Calculated properties

With r2SCAN on r2SCAN+rVV10 geometries, we obtain for a surface Co atom (bonded to 9 Co, and to Cl of the adsorbate; 0.1 Å above the adsorbate-free surface's top heavy atom; one of 6 alike) beside reacted BCl3 (split into BCl (on Co) and 2 × Cl (on Co)) on bare Co(0001) slab (surface coverage 1.19 nm⁻²) (remark: other products may be lower) a Q_Bader of Co (ground state) of 0.12 e, a Bader charge on core-ionised Co, counting the hole's positive charge of 0.00 e, an on-site spin magnetic moment μs of Co (ground state, no core hole) of 1.85 μ_B and a spin magnetic moment localised on the cobalt site with the core-level vacancy present of 0.51 μ_B. With r2SCAN on r2SCAN+rVV10 geometries, we obtain for a surface Co atom (bonded to 7 Si, and to Cl of the adsorbate; 0.5 Å below the adsorbate-free surface's top heavy atom; one of 2 alike) beside reacted Cl2 (split into 2 × Cl (on Co and Si)) on uncovered (111) face of CoSi2 with a terminal silicon–cobalt–silicon trilayer (surface coverage 0.91 nm⁻²) (remark: other products may be lower) a Q_Bader of Co (ground state) of -0.78 e and a Bader charge on core-ionised Co, counting the hole's positive charge of -0.54 e.